HSE06 run on ZrPd3Si2 in P6/mmm, hexagonal finished: computed band-gap energy = 0.00 eV
RS-DDH run on Zr2Sn2PtS10 in P-3m1 finished: computed band-gap energy = 1.34 eV
HSE06 run on Fr2RhF5 in P4/mmm, -1% biaxial strain in the (001) plane finished: computed band-gap energy = 2.45 eV
r2SCAN0+SOC run on Zn7S3SeTe3 in R3m, rhombohedral finished: computed band-gap energy = 1.87 eV
rSCAN run on ordered RbCl0.25Br0.75 in Pm-3m, cubic finished: computed band-gap energy = 4.89 eV
LDA run on ordered Sc0.25In0.25Al0.5N in P2/m, monoclinic finished: computed band-gap energy = 1.75 eV
HSE06 run on WInO4 in Cmmm, orthorhombic, +2% equibiaxial strain in (001) finished: computed band-gap energy = 0.00 eV
WC run on Nb2VBi in P4/mmm finished: computed band-gap energy = 0.00 eV